Computed values

rev-vdW-DF2 predicts that SiBrI3(ads) → SiI3(ads) + Br(ads) on hexagonal MoSi2(10-11) (Si termination) has a Br-Si bond length in the transition state (breaking bond) of 2.42 Å, an absolute value of the transition-state imaginary frequency, frozen slab of 63 cm⁻¹, a transition-state net Bader charge of the adsorbate of -0.20 e and a ΔE_ZPE‡ for the forward reaction of -0.02 eV.